Calculated properties

Compound	Space group	Case	Functional	Remark	Result
ZnO (zinc monoxide)	-	Li-Li pair (Li_Zn–Li_i), charge 0, Cs symmetry, local vibrational mode: the highest of 8, shared by the defect's Li and Li	DFT (r2SCAN)	the structure may be metastable in r2SCAN	proportion of the vibrational mode's kinetic energy carried by the defect Li with the larger separation from its closest O 0.39; E_kin(atom)/E_kin(mode) for the defect Li closer to its nearest O 0.34; mode kinetic energy fraction on O at 1.81 Å from the defect's Li 0.12; mode kinetic energy fraction on O at 1.82 Å from the defect's Li 0.09; angle of the vibration direction to the c-axis for the defect's lithium atom with the greater distance to its nearest oxygen neighbor 78 deg
zinc-blende SiGe	-	B-vacancy pair (BGe–VSi), an ordered alloy, charge -1, C3v symmetry, local vibrational mode: the highest of 3, 2-fold degenerate	DFT (r2SCAN)	the ground state's spin is unsure; another spin is lower in r2SCAN	fraction of the mode's kinetic energy localized on the defect's B atom 0.80; fraction of the mode's kinetic energy on a Si atom 2.03 Å from the defect's B atom (largest fraction among 3 such atoms) 0.07; mode KE fraction on one Si at 2.03 Å from defect B (2nd highest of 3 values) 0.07; 3rd highest kinetic energy distribution (KED) fraction among the 3 silicon atoms 2.03 Å from the defect's boron 0.07
AlAs (aluminium arsenide)	-	C-O pair (CAs–OAs), charge 0, Cs symmetry, local vibrational mode: the 11th highest of 12 found about its light atoms, in a phonon gap	DFT (r2SCAN)	further local modes may be missing	mode kinetic energy fraction on Al at 1.93 Å from the defect's O 0.25; fraction of the mode's kinetic energy localized on the defect's O atom 0.12; fractional contribution to the mode's kinetic energy from the larger contributor of 2 aluminum atoms 1.94 Å from the defect's oxygen 0.11; mode kinetic energy fraction on Al at 1.94 Å from the defect O atom (lower value of 2 such neighbors) 0.09; mode kinetic energy fraction on the top contributor of 4 nearby As atoms 0.08; modal KE fraction (nearby As, 2nd highest value of 4) 0.07
4H-SiC	P63mc	Ga on Si's site next to Mg on Si's site, 4H polytype, charge 0, Cs symmetry, local vibrational mode: the highest of 3, mostly of atoms other than the defect's Mg, in a phonon gap	DFT (r2SCAN)	-	kinetic energy distribution (KED) fraction for one carbon atom 2.10 Å from the defect's magnesium 0.59; mode KE fraction on one nearby Si 0.07; fraction of the mode's kinetic energy localized on the defect's Mg atom 0.05; kinetic energy distribution (KED) fraction for one carbon atom 2.12 Å from the defect's magnesium 0.02
monoclinic ZrO2	P21/c	N on O's site next to Y on Zr's site, charge +4, at a 3-fold site of O, C1 symmetry, local vibrational mode: the highest of 3, mainly a stretch of O-N	DFT (r2SCAN)	the structure may be metastable in r2SCAN	fraction of the mode's kinetic energy localized on the defect's N atom 0.56; mode kinetic energy fraction on O at 1.25 Å from the defect's N 0.41; mode kinetic energy fraction on O at 1.27 Å from the defect's N 0.03
HfO2	Pca21	La on Hf's site next to N on O's site, charge +1, at a 3-fold site of O, C1 symmetry, local vibrational mode: the only one, mainly a stretch of O-N	DFT (r2SCAN)	-	fraction of the mode's kinetic energy localized on the defect's N atom 0.54; mode kinetic energy fraction on O at 1.39 Å from the defect's N 0.45
GaAs (gallium monoarsenide)	-	As-Be pair (AsGa–BeGa), charge 0, Cs symmetry, local vibrational mode: the highest of 3	DFT (r2SCAN)	-	fraction of the mode's kinetic energy localized on the defect's Be atom 0.93; fractional contribution to the mode's kinetic energy from the larger contributor of 2 arsenic atoms 2.28 Å from the defect's beryllium 0.03; mode kinetic energy fraction on As at 2.28 Å from the defect Be atom (lower value of 2 such neighbors) 0.03; tilt of the defect Be atom's oscillation direction away from ⟨110⟩ 0 deg
wurtzite GaN	P63mc	Be on Ga's site next to interstitial Be, charge +1, Cs symmetry, local vibrational mode: the highest of 10, shared by the defect's Be and Be	DFT (r2SCAN)	-	E_kin(atom)/E_kin(mode) for the defect Be closer to its nearest N 0.66; mode kinetic energy fraction on N at 1.59 Å from the defect's Be 0.18; proportion of the vibrational mode's kinetic energy carried by the defect Be with the larger separation from its closest N 0.15; tilt of the oscillation direction away from the c-axis for the defect's beryllium with the smaller separation from its nearest nitrogen 3 deg